DFT results

Compound & Symmetry & Theory & Result \\
\hline
hexagonal Pt$_{3}$Pu$_{5}$ & P6$_{3}$/mcm & r2SCAN & number of electrons in occupied 6d states per Pu atom 2.2; occupied Pu 6d band centre relative to E$_{F}$ -2.62 eV; number of electrons in occupied 5f states per Pu atom 5.4; occupied Pu 5f band centre relative to E$_{F}$ -1.09 eV; number of electrons in occupied 5d states per Pt atom 8.8; occupied Pt 5d band centre relative to E$_{F}$ -3.77 eV \\
Ni4Zn3In & R-3m & r2SCAN & number of electrons in occupied 5p states per In atom 3.0; occupied In 5p band centre relative to E$_{F}$ -4.05 eV \\
monoclinic Cs$_{2}$SiTe$_{4}$ & C2/m & r²SCAN+rVV10 & number of electrons in occupied 5p states per Cs atom 6.0; DOS-weighted average of E − E$_{VBM}$ over occupied Cs 5p states -8.29 eV; number of electrons in occupied 3p states per Si atom 2.5; number of electrons in occupied 5s states per Te atom 1.8; DOS-weighted average of E − E$_{VBM}$ over occupied Te 5s states -10.36 eV; number of electrons in occupied 5p states per Te atom 4.5 \\
monoclinic Y₆Au₂TeSe₃ & C2/m & r²SCAN+rVV10 & number of electrons in occupied 5p states per Te atom 4.5; occupied Te 5p band centre relative to E$_{F}$ -4.30 eV; number of electrons in occupied 4p states per Se atom 4.6; occupied Se 4p band centre relative to E$_{F}$ -4.73 eV \\
monoclinic Zn$_{2}$Ag$_{3}$Pd$_{4}$ & C2/m & r2SCAN & number of electrons in occupied 4d states per Pd atom 9.5; occupied Pd 4d band centre relative to E$_{F}$ -2.56 eV; number of electrons in occupied 4d states per Ag atom 9.8; occupied Ag 4d band centre relative to E$_{F}$ -4.82 eV; number of electrons in occupied 3d states per Zn atom 10; occupied Zn 3d band centre relative to E$_{F}$ -7.28 eV \\
Hf2Ru3Ga & P4/mmm & r2SCAN & number of electrons in occupied 4p states per Ga atom 2.1; occupied Ga 4p band centre relative to E$_{F}$ -3.55 eV \\
VF3 & C2/c & r²SCAN+U & number of electrons in occupied 3d states per V atom 2.9; DOS-weighted average of E − E$_{VBM}$ over occupied V 3d states -2.63 eV; number of electrons in occupied 2p states per F atom 5.6; DOS-weighted average of E − E$_{VBM}$ over occupied F 2p states -5.16 eV \\
trigonal ordered Sr$_{0.5}$Ca$_{0.5}$SO$_{4}$ & P-3m1 & r2SCAN & number of electrons in occupied 3p states per S atom 1.2; DOS-weighted average of E − E$_{VBM}$ over occupied S 3p states -6.00 eV; number of electrons in occupied 2p states per O atom 5.0; DOS-weighted average of E − E$_{VBM}$ over occupied O 2p states -2.70 eV \\
tetragonal InTi$_{2}$Zr$_{2}$ & I4/mmm & r2SCAN & number of electrons in occupied 5p states per In atom 2.3; occupied In 5p band centre relative to E$_{F}$ -2.85 eV \\
BaSrZn & P4/nmm & r²SCAN+rVV10 & number of electrons in occupied 5p states per Ba atom 6.0; occupied Ba 5p band centre relative to E$_{F}$ -14.26 eV; number of electrons in occupied 3d states per Zn atom 10; occupied Zn 3d band centre relative to E$_{F}$ -7.09 eV \\
orthorhombic PtNb$_{2}$Ti & Ama2 & r2SCAN & number of electrons in occupied 3d states per Ti atom 2.8; occupied Ti 3d band centre relative to E$_{F}$ -1.68 eV; number of electrons in occupied 4d states per Nb atom 4.3; occupied Nb 4d band centre relative to E$_{F}$ -2.21 eV; number of electrons in occupied 5d states per Pt atom 8.7; occupied Pt 5d band centre relative to E$_{F}$ -4.38 eV \\
β-Hg2MoO4 & P21/c & r²SCAN+rVV10 & number of electrons in occupied 5d states per Hg atom 9.9; DOS-weighted average of E − E$_{VBM}$ over occupied Hg 5d states -5.62 eV; number of electrons in occupied 4d states per Mo atom 3.4; DOS-weighted average of E − E$_{VBM}$ over occupied Mo 4d states -4.82 eV; number of electrons in occupied 2p states per O atom 4.8; DOS-weighted average of E − E$_{VBM}$ over occupied O 2p states -3.30 eV \\
monoclinic ordered CaAuIn$_{1.5}$Ga$_{0.5}$ & Cm & r2SCAN & number of electrons in occupied 5d states per Au atom 9.6; occupied Au 5d band centre relative to E$_{F}$ -5.15 eV; number of electrons in occupied 5s states per In atom 1.3; occupied In 5s band centre relative to E$_{F}$ -5.77 eV; number of electrons in occupied 5p states per In atom 2.5; occupied In 5p band centre relative to E$_{F}$ -2.91 eV \\
tetragonal Sn$_{3}$Sr$_{5}$ & I4/mcm & r2SCAN & number of electrons in occupied 5s states per Sn atom 1.7; occupied Sn 5s band centre relative to E$_{F}$ -6.50 eV; number of electrons in occupied 5p states per Sn atom 4.2; occupied Sn 5p band centre relative to E$_{F}$ -1.08 eV \\
trigonal NiTlKF$_{6}$ & P-31c & r²SCAN+U & number of electrons in occupied 3p states per K atom 6.0; DOS-weighted average of E − E$_{VBM}$ over occupied K 3p states -10.00 eV; number of electrons in occupied 6s states per Tl atom 0.7; DOS-weighted average of E − E$_{VBM}$ over occupied Tl 6s states -5.43 eV; number of electrons in occupied 6p states per Tl atom 0.5; DOS-weighted average of E − E$_{VBM}$ over occupied Tl 6p states -3.35 eV \\
La2Mg4FeRh & Amm2 & r2SCAN & number of electrons in occupied 5d states per La atom 2.8; occupied La 5d band centre relative to E$_{F}$ -1.76 eV; number of electrons in occupied 4f states per La atom 0.2; occupied La 4f band centre relative to E$_{F}$ -1.38 eV; number of electrons in occupied 3d states per Fe atom 6.8; occupied Fe 3d band centre relative to E$_{F}$ -2.41 eV \\
tetragonal ordered NaGa$_{0.5}$Al$_{0.5}$O$_{2}$ & I-4 & r2SCAN & number of electrons in occupied 4s states per Ga atom 0.5; DOS-weighted average of E − E$_{VBM}$ over occupied Ga 4s states -4.89 eV; number of electrons in occupied 4p states per Ga atom 0.9; DOS-weighted average of E − E$_{VBM}$ over occupied Ga 4p states -2.69 eV; number of electrons in occupied 3p states per Al atom 0.7; DOS-weighted average of E − E$_{VBM}$ over occupied Al 3p states -2.43 eV \\
monoclinic C$_{18}$H$_{11}$F & P2$_{1}$ & r²SCAN+rVV10 & number of electrons in occupied 2p states per C atom 2.8; DOS-weighted average of E − E$_{VBM}$ over occupied C 2p states -5.20 eV; number of electrons in occupied 1s states per H atom 0.7; DOS-weighted average of E − E$_{VBM}$ over occupied H 1s states -6.33 eV; number of electrons in occupied 2p states per F atom 5.2; DOS-weighted average of E − E$_{VBM}$ over occupied F 2p states -6.81 eV \\
orthorhombic TiInCuSe$_{3}$ & Cmcm & r2SCAN & number of electrons in occupied 3d states per Cu atom 9.6; occupied Cu 3d band centre relative to E$_{F}$ -3.03 eV; number of electrons in occupied 5s states per In atom 1.8; occupied In 5s band centre relative to E$_{F}$ -3.74 eV; number of electrons in occupied 5p states per In atom 1.1; number of electrons in occupied 3d states per Ti atom 2.7 \\
tetragonal Sn$_{2}$Mg$_{6}$Sr & P4/mmm & r2SCAN & number of electrons in occupied 5s states per Sn atom 1.7; occupied Sn 5s band centre relative to E$_{F}$ -7.48 eV; number of electrons in occupied 5p states per Sn atom 4.0; occupied Sn 5p band centre relative to E$_{F}$ -2.36 eV \\
orthorhombic Al$_{3}$Fe$_{7}$H$_{2}$ & Cmmm & r2SCAN & number of electrons in occupied 3d states per Fe atom 6.8; occupied Fe 3d band centre relative to E$_{F}$ -3.03 eV; number of electrons in occupied 3p states per Al atom 2.7; occupied Al 3p band centre relative to E$_{F}$ -4.00 eV; number of electrons in occupied 1s states per H atom 1.2; occupied H 1s band centre relative to E$_{F}$ -8.60 eV \\
rhombohedral Tl$_{2}$PtI$_{6}$O$_{18}$ & R-3 & r2SCAN & number of electrons in occupied 6s states per Tl atom 1.9; DOS-weighted average of E − E$_{VBM}$ over occupied Tl 6s states -2.28 eV; number of electrons in occupied 6p states per Tl atom 0.5; DOS-weighted average of E − E$_{VBM}$ over occupied Tl 6p states -3.28 eV; number of electrons in occupied 5d states per Pt atom 7.6; DOS-weighted average of E − E$_{VBM}$ over occupied Pt 5d states -3.66 eV \\
monoclinic ULa$_{2}$K$_{2}$S$_{6}$ & C2/m & r²SCAN+rVV10 & number of electrons in occupied 5f states per U atom 2.9; DOS-weighted average of E − E$_{VBM}$ over occupied U 5f states -0.71 eV; number of electrons in occupied 3p states per S atom 4.8; DOS-weighted average of E − E$_{VBM}$ over occupied S 3p states -2.48 eV \\
tetragonal BeLa$_{2}$Sb$_{4}$ & P-4m2 & r²SCAN+rVV10 & number of electrons in occupied 5d states per La atom 2.1; occupied La 5d band centre relative to E$_{F}$ -2.56 eV; number of electrons in occupied 4f states per La atom 0.2; occupied La 4f band centre relative to E$_{F}$ -1.46 eV; number of electrons in occupied 5s states per Sb atom 1.5; occupied Sb 5s band centre relative to E$_{F}$ -9.16 eV \\